Calculated properties

Task: estimate the r2SCAN result for Zn2CuP2O8 (P-1, #2).
Answer: formation energy from the elements -2.0 eV per atom

Task: estimate the PBEsol result for Pd incorporated on the Ta sublattice (Pd_Ta) in double perovskite strontium aluminum tantalate (1 of 4 replaced).
Answer: substitutional energy 10.9 eV